{"compound": "cubic Ga7AlP8", "space_group": "No. 216", "system": "XPS Al 2p3/2 signal", "method": "HSE06", "binding energy relative to the valence band maximum [eV]": 72.54}
{"compound": "monoclinic Ba2TiO4", "system": "XPS Ba 3d signal, reference: barium, in space group 229", "method": "r2SCAN", "binding energy relative to the valence band maximum [eV]": 777.99, "core-level shift (CLS) [eV]": -2.51, "initial-state core-level shift [eV]": -4.45, "BE shift due to core-hole screening [eV]": 1.94}
{"compound": "cubic Mg3NiO4", "space_group": "No. 221", "system": "XPS O 1s signal", "method": "HSE06", "binding energy relative to the valence band maximum [eV]": 527.05}
{"compound": "monoclinic AgCdInS3", "space_group": "No. 8", "system": "XPS In 3d signal, reference: indium, in space group 139", "method": "r2SCAN", "binding energy relative to the valence band maximum [eV]": 444.58, "core-level shift (CLS) [eV]": 0.68, "initial-state core-level shift [eV]": -0.25, "BE shift due to core-hole screening [eV]": 0.92}
{"compound": "trigonal Mg3Nb6O11", "space_group": "No. 164", "system": "XPS Mg 2p3/2 signal", "method": "HSE06", "binding energy relative to the valence band maximum [eV]": 49.91}
{"compound": "wurtzite BeO", "space_group": "P63mc", "system": "O 1s core level", "method": "HSE06", "binding energy relative to the valence band maximum [eV]": 527.36}
{"compound": "BaSi7N10", "space_group": "Pc", "system": "N 1s core level, reference: TiN, in space group 225", "method": "r2SCAN", "binding energy relative to the valence band maximum [eV]": 395.96, "core-level shift (CLS) [eV]": -1.21, "initial-state core-level shift [eV]": -2.98, "BE shift due to core-hole screening [eV]": 1.77}
{"compound": "CaWO4", "space_group": "I41/a", "system": "Ca 2p3/2 core level", "method": "HSE06", "binding energy relative to the valence band maximum [eV]": 342.80}